With r2SCAN meta-GGA, we obtain for HfP2S6 (P4_2/m) a formation enthalpy of -0.8 eV atom⁻¹.

Calculations on In3Sb (Pmmm) with r2SCAN+rVV10 yield a C_abs/V of a small sphere in water (400–700 nm) of 5.4 μm²/μm³ and a C_abs/V of a small sphere in water (700–1350 nm) of 1.4 μm²/μm³.

Calculations on Cu2WO5 (C2/m) with HSE06 hybrid DFT yield a calculated smallest direct gap of 3.38 eV and a calculated band gap in the presence of spin-orbit coupling of 3.30 eV.

With HSE06 hybrid DFT, we obtain for C4H14Cl4CuN2 (P2_1/c) a calculated smallest direct gap of 3.33 eV.